Q: What does r2SCAN give for rhombohedral Sn7Si2C in R3m?
A: The E_f is 0.57 eV atom⁻¹.

Q: What does PBEsol give for Fe2Pt3Ni2 in I4mm?
A: The magnetic moment per atom is 1.11 Bohr magnetons per atom.

Task: estimate the PBEsol+DMFT result for tetragonal Fe-Pd compound FePd5 in P4/mmm.
Answer: maximum PM-phase persistent d-shell moment 2.924 μB and maximum equal-time d-shell moment 3.061 μB

Q: What does PBEsol+DMFT give for rhombohedral Fe-Sn compound Fe3Sn2 in R-3m (ε_[0001] = +1%, uniaxial)?
A: The calculated energy gap is 0.00 eV.